Computed values

r2SCAN-L run on intermetallic ScIrAl2 (Cmcm) finished: electronic density of states near the Fermi level (within about 0.2 eV) = 0.564 states/eV per atom